DFT results

Within HSE, Cl substituting for an outer S atom in free-standing monolayer TiS₃ (remark: such sites, shapes and spins missed their lab check) is found to have a net spin moment (charge +1) of 0.0 μB, a distance from the Cl atom to its nearest neighbour, S (charge +1) of 2.02 Å, a Bader charge of the Cl atom (charge +1) of -0.24 e, a net spin moment (charge 0) of 1 μB, a distance from the Cl atom to its nearest neighbour, S (charge 0) of 2.04 Å and a Bader charge of the Cl atom (charge 0) of -0.28 e. Within rev-vdW-DF2, the reaction Ni(Me-amd)* → Ni(CH3NC(CH3)NCH2)* + H* on Al-terminated NiAl(100) (Me-amd: N,N'-dimethylacetamidinate) (remark: the barrier may be too low, as DFT didn't follow the whole path) is found to have a C-H distance in the transition state (breaking bond) of 1.61 Å, a magnitude of the transition state's imaginary frequency (rigid slab) of 739 cm-1, a net Bader charge on the adsorbate in the transition state of -3.29 e and a zero-point correction to the forward barrier of -0.14 eV. the pre-reactive complex in the gas-phase reaction of ReF₆ with (CH₃)₂NNH₂ forming Re(CH₃N(CH₃)NH)F₅ and HF (S = 1/2) was studied in ωB97X-D3(BJ), where its entropy at 298 K and 1 bar relative to the separated reactants equals -189.5 J/(mol K), its total Hirshfeld charge on the first reactant's atoms equals -0.33 e and its net spin population on the first reactant's atoms equals 1.01. an O vacancy near the interface of orthorhombic HfO2(100) on amorphous Al2O3 (3.9 Å into the amorphous Al2O3 from interface 2, at a site bonded to 3 Al) was studied in HSE (remark: one site in one model; this method missed its lab check), where its isotropic Al-27 hyperfine coupling of the atom with the most spin (charge state +1) equals 114.3 MHz. Within r2SCAN+rVV10//rev-vdW-DF2, the reaction 3 HfCpCl3(g) + 5 NH3(g) → Hf3N4(s) + 3 CpH(g) + 3/2 H2(g) + 1/2 N2(g) + 9 HCl(g) (remark: this method missed its lab check, putting depositions too far uphill) is found to have an electronic reaction energy of 9.70 eV, a reaction free energy with each gas at 1 bar (200 °C) of 5.07 eV, a reaction free energy with each gas at 1 bar (300 °C) of 4.40 eV and a reaction free energy with each gas at 1 bar (400 °C) of 3.73 eV. An O atom (bonded to 2 In and 1 Zn; to 3 In and 1 Zn without the defect; 2.65 Å from the defect) at two interstitial H from a split H2 (charge 0; as one H on metal and a hydroxyl; the metals nearest to either H are Zn at 1.6 Å, Zn at 2.5 Å, In at 2.6 Å, In at 2.6 Å and In at 2.8 Å) in amorphous multicomponent oxide with In, Ga and Zn cations in a mole ratio of 1:1:2 was studied in r²SCAN (remark: such values missed their lab check; a learned potential made the glass), where its quadrupole coupling C_Q of ¹⁷O equals 4.19 MHz and its field-gradient asymmetry η equals 0.46. Within r²SCAN, one excess Ag atom in hydrogenated a-SiCN at 39 at.% H (q = +1, mean over supercells) (remark: the glass is a bond-switching model) is found to have a Bader charge of Ag (at the transition state of migration) of 0.57 e, a net spin moment (at the transition state of migration) of 0.0 μB, a distance from Ag to its nearest atom (at the transition state of migration) of 1.94 Å and a strain energy of the glass (at the transition state of migration) of 0.58 eV. Within r2SCAN molecular dynamics, the recoil ejection of Cu from the surface of initially clean Cu(111) surface with F at a coverage of 9.1 × 10¹⁴ cm⁻² (0 K, 0.66 nm² cell, one trajectory: Cu kicked outward along the normal with 5.908 eV, 9 Cu-Cu and 2 Cu-F bonds to the surface, 1.33 Å below the topmost atom) (remark: may be off, as the trajectory didn't conserve energy well) is found to have a rise of the Cu (at 13.79 fs) of 0.57 Å, a rise of the Cu (at 25.24 fs) of 1.02 Å, a rise of the Cu (at 39.91 fs) of 1.55 Å, a rise of the Cu (at 55.65 fs) of 2.07 Å, a rise of the Cu (at 70.11 fs) of 2.51 Å and a rise of the Cu (at 89.39 fs) of 3.03 Å. the reaction SiH3CH3* → CH3* + SiH3* on Ni/Si-terminated NiSi(111) precovered with 6.9 Cl per nm² (1.16 nm² cell) was studied in harmonic transition-state theory on rev-vdW-DF2 (remark: this method missed its lab check on clean surfaces' barriers; the layer rearranges into a higher form than its reference, and a lower one may exist; the barrier may be too high, as the path starts above the reactants' lowest state; the saddle has no imaginary mode on a rigid slab), where its log10 of the backward rate constant in s⁻¹ (300 °C, per site at unit coverages) equals -5.7. An O atom (bonded to 2 In and 1 Ga; 2.21 Å from the defect) at an O vacancy holding two H (charge +2; as one H on metal and a hydroxyl; the missing O was bonded to 2 In and 2 Ga; nearest metals Ga at 1.8 Å, In at 2.4 Å, Ga at 2.4 Å, In at 2.4 Å and Ga at 3.4 Å) in a-In-Ga-O (cation ratio In:Ga = 3:1) was studied in r²SCAN (remark: such values missed their lab check; a learned potential made the glass), where its quadrupole coupling C_Q of ¹⁷O equals 6.59 MHz and its field-gradient asymmetry η equals 0.31. Within HSE, an adatom of Re on free-standing monolayer 2H-WSe2 (remark: the same atoms are lower as another defect; such sites, shapes and spins missed their lab check) is found to have a net spin moment (charge -1) of 0.0 μB, a distance from the Re atom to its nearest neighbour, W (charge -1) of 2.22 Å and a Bader charge of the Re atom (charge -1) of 0.25 e. Within r²SCAN, the Bi_Ge–In_Ge pair in Ge (at the measured lattice, charge 0, atom: Bi with 3 Ge at 2.67 Å and 1 In at 2.81 Å, part of the defect) is found to have a Bader charge of Bi (ground state) of -0.06 e. Within r2SCAN + T-matrix and Boltzmann transport, W_Si in 3C-SiC in F4̄3m (neutral defect with 2 unpaired electrons, concentration 1 × 10²⁰ cm⁻³) (remark: this method missed its lab check; leaves out scattering by the defect's spin or reorientation) is found to have a mean phonon-defect scattering rate from the force-constant change alone (2 THz) of 0.088 ns⁻¹, a mean phonon-defect scattering rate from the force-constant change alone (3 THz) of 0.49 ns⁻¹, a mean phonon-defect scattering rate from the force-constant change alone (4 THz) of 1.9 ns⁻¹, a mean phonon-defect scattering rate from the force-constant change alone (6 THz) of 38 ns⁻¹, a mean phonon-defect scattering rate from the force-constant change alone (8 THz) of 140 ns⁻¹ and a mean phonon-defect scattering rate from the force-constant change alone (12 THz) of 51 ns⁻¹. Within ωB97M(2) with measured sublimation enthalpies and rev-vdW-DF2's formation energy of the solid, the reaction TaH3Cp2(g) + 2 SiH4(g) → TaSi2(s) + 5 C2H2(g) + 11/2 H2(g) (remark: the same calculation in ωB97M-V missed its lab check) is found to have a reaction enthalpy at 298 K of 9.31 eV. An ordered monolayer of the alkyne C10H18 (R-C≡CH → RCC* + ½ H2, R = octyl) on Ag(111) (clean surface) (coverage 5.56 molecules nm⁻², 2 per surface cell) was studied in BEEF-vdW on rev-vdW-DF2 geometries (remark: this kind of calculation missed its lab check; such changes were mostly too negative), where its change in work function on coating equals -1.55 eV. Within RPBE ΔSCF on r2SCAN+rVV10 geometries, a C atom (bonded to 3 H and N; one of 8 alike) of intact adsorbed Ti(NMe2)4 on adsorbate-free Al (111) facet (at a coverage of 0.91/nm²) (remark: its lab check passed, but had no case like this; partly dissociated, with a bond stretched by over 18%) is found to have a core-level C 1s binding energy (from the Fermi level, calibrated to one measured line) of 285.74 eV.